First-principles data

A two-dimensional structure of In₈TeS₂Se₅ was studied in r²SCAN+D3(BJ)-ATM (remark: doubtful), where its CBM depth below vacuum equals 4.19 eV.

Within r2SCAN, CrNiRh₂ (P4/mmm, No. 123) (remark: doubtful) is found to have a near-Fermi-level density of states (DOS, window half-width ≈ 0.4 eV) of 1.070 states/eV per atom, a spin polarisation near the Fermi level of 49.16 % and a highest spin magnetic moment among all atomic sites of 2.899 Bohr magnetons.

ScPS4 (P-1) was studied in rVV10, where its V/N equals 22.2 Å3/atom.

Within r2SCAN, HgGeSe (010) (P2₁/m, No. 11) (film thickness 5.9 Å) is found to have a calculated direct gap E_g,dir of 0.977 eV.

Neutral interstitial copper (Cuᵢ) in Rb₂OsF₆ (P-3m1, No. 164) (27 atoms per supercell) was studied in r²SCAN+rVV10 (remark: doubtful: the run may have ended in a false, metastable or unconverged electronic or spin state), where its near-Fermi-level density of states (DOS, window half-width ≈ 0.4 eV) equals 0.332 states/eV per atom and its spin polarisation near the Fermi level equals -97.75 %.

WReS2Se2 (Cm) was studied in PET-MAD-S 1.6 (machine-learned potential) (remark: doubtful: it includes the strain energy of another functional's geometry), where its formation enthalpy equals -0.53 eV/atom.

Within PBEsol, a neutral vacant tin site (Va_Sn) (site 1 of 2) in Mg₄GaSn₃ (P4/mmm, No. 123) (supercell size: 32 atoms, reference: pure elements) (remark: doubtful) is found to have a formation enthalpy of 0.60 eV.

Ta5Mn4Fe (P4/mmm) was studied in PET-OMat-S (machine-learned potential), where its elastic stiffness c44 equals 82.82 GPa, its Voigt-Reuss-Hill Poisson ratio ν_VRH equals 0.305, its speed of sound (longitudinal, polycrystalline) equals 5.116 km/s, its S-wave velocity of the polycrystalline material equals 2.709 km/s and its Debye characteristic temperature from elastic data equals 371.0 K.